monoclinic Cu2GeSe3 (copper germanium selenide) [Cc, no. 9]; PBEsol; mean bond length at the Cu site for 4-fold coordination 2.382 Å